DFT results

When Cu₃Li (space group Pm3̄m) (+2.4% shear strain between [110] and [001]) is calculated with HSE06 hybrid DFT, the theoretical Eg is 0.00 eV. We ran r2SCAN meta-GGA on Al₅Hf (space group Cmmm) (+2% uniaxial strain along [001], other dimensions held) (remark: without LO-TO splitting) and found that its highest phonon wavenumber at q = 0 (without LO–TO splitting) is 314 cm⁻¹. When La3RhAl3Sn2 (space group P-62m) is calculated with PET-OMat-S (machine-learned potential), the elastic constant C44 is 60.06 GPa, the polycrystalline Poisson's ratio ν (Hill average) is 0.274, the polycrystalline longitudinal elastic wave velocity vl is 4.285 km/s, the transverse wave speed cT in a polycrystalline solid is 2.393 km/s and the elastic-constant Debye temperature TD is 271.4 K. We ran HISS on Ga₂ScLa (space group P4/mmm) (remark: without LO-TO splitting) and found that its highest phonon wavenumber at q = 0 (without LO–TO splitting) is 209 cm⁻¹. When SrMgSi4 (space group P6/mmm) is calculated with MS1, the density of states N(E) averaged over approximately EF ± 0.2 eV is 0.430 states/eV per atom. We ran HSE06 hybrid DFT on Al₄IrCoTi₄ (space group P1̄) (remark: doubtful: the cells may be in different spin or electronic states, so their differences needn't come from the stated change) and found that its energy relative to the composition-weighted average of Ti₂CoAl₂ and Ti₂IrAl₂ in their C2/m forms is -87.72 meV atom⁻¹. When Mo₃WNbTa (space group Pm) is calculated with HSE06 hybrid DFT, the density of states N(E) averaged over approximately EF ± 0.2 eV is 0.410 states/eV per atom. When InAl3P2Sb2 (space group P-4m2) is calculated with LAK, the formation enthalpy is -0.37 eV/atom.